DFT results

HfTe<sub>3</sub>O<sub>8</sub> (Ia-3); r2SCAN; calculated smallest direct gap: 4.41 eV; calculated fundamental gap including spin–orbit effects: 4.27 eV